Q: What does DFT (r2SCAN) give for hexagonal Al12LaO19 (space group P63mc)?
A: The saturation magnetisation μ_0M_s is 0.026 T and the DOS spin polarization at EF is 80 %.

Q: What does DFT (r2SCAN) give for triclinic Eu2(C2O4)(HPO3)2·4H2O (space group P-1)?
A: The saturation magnetisation μ_0M_s is 0.43 T.